First-principles data

Al2GaP3 (R3) / PET-OMat-S (machine-learned potential) / volume per atom: 20.9 A^3/atom